Computed values

According to DFT-PBEsol, MoMnFeGa [F-43m] has an E_f of -0.13 eV/atom. According to DFT (r2SCAN), hexagonal Ga3NiSc3Ge2(10-10) [P-62m] (11.4 Å thick film) has a vacuum work function of 3.60 eV.